Computed values

Q: What does r2SCAN meta-GGA give for the (11-22) surface of Hf5Si3B (P63/mcm)?
A: The surface energy per unit area is 2.14 J m-2.

Q: What does r2SCAN meta-GGA give for monoclinic KYSiS$_{4}$ (P2$_{1}$)?
A: The density ρ is 2.72 g/cm3, the ΔE vs. competing phases is -38 meV atom⁻¹ and the cohesive energy (E$_{coh}$) is 4.71 eV per atom.

Q: What does r2SCAN meta-GGA give for a neutral Te vacancy in Cr2(TeO3)3 (P63/m)?
A: The change in total cell magnetization due to one vacancy is 1.17 μ_B.

Q: What does r2SCAN meta-GGA give for orthorhombic Ti$_{5}$Si$_{2}$As$_{2}$ (Cmce)?
A: The bulk elastic modulus is 144 GPa.

Task: estimate the r2SCAN meta-GGA result for tetragonal ScNbN (112) (P4/nmm).
Answer: surface energy per unit area 1.85 J m-2

Q: What does r2SCAN meta-GGA give for rhombohedral TiWC$_{2}$ (R-3m)?
A: The density ρ is 10.42 g/cm3, the ΔE vs. competing phases is 110 meV atom⁻¹, the cohesive energy (E$_{coh}$) is 7.47 eV per atom and the DOS at the Fermi level is 0.29 per eV per atom.

Q: What does r²SCAN+rVV10 give for monoclinic GaAl$_{4}$N$_{5}$ (10-1) (P2$_{1}$)?
A: The surface energy per unit area is 2.55 J m-2.

Q: What does r2SCAN meta-GGA give for hexagonal ThGe (11-20) (P6$_{3}$/mmc)?
A: The surface energy per unit area is 0.87 J m-2.

Task: estimate the r2SCAN meta-GGA result for a helium interstitial in tetragonal Sr$_{2}$Ta$_{5}$O$_{9}$ (P4/mmm) (remark: in a cell of 32 atoms).
Answer: binding energy (BE) of one additional He atom -1.36 eV and relaxation volume Ω$_{rel}$ of an interstitial helium atom 3.1 Å^3

Task: estimate the r2SCAN meta-GGA result for Rb3Ba5TiNb2VO15(O2) (P1).
Answer: magnetic moment 0.00 Bohr magnetons per atom

Q: What does r2SCAN meta-GGA give for orthorhombic Ga(OH)F$_{2}$ (101) (Pnma)?
A: The surface energy per unit area is 0.63 J m-2.

Q: What does DD-r²SCANH with spin-orbit coupling give for TlIn3O3(OH)5F (Pmn21)?
A: The minimum direct energy gap less the fundamental gap with the dielectric-dependent hybrid DD-r²SCANH is 0.00 eV.

Q: What does RPBE give for monoclinic Cu$_{6}$Sn$_{5}$ (11-1)?
A: The surface energy per unit area is 0.63 J m-2.

Task: estimate the r2SCAN meta-GGA result for rhombohedral Sr$_{3}$Lu$_{4}$O$_{9}$ (R32).
Answer: density ρ 7.50 g/cm3, ΔE vs. competing phases 68 meV atom⁻¹ and cohesive energy (E$_{coh}$) 6.50 eV per atom

Q: What does r2SCAN meta-GGA give for rhombohedral KSc$_{4}$GeAs$_{2}$Te$_{2}$ (R-3m)?
A: The theoretical bandgap energy is 0.00 eV.

Q: What does r2SCAN meta-GGA give for tetragonal FeGaAlSe$_{4}$ (I-4)?
A: The volume is 24.4 Å3/atom.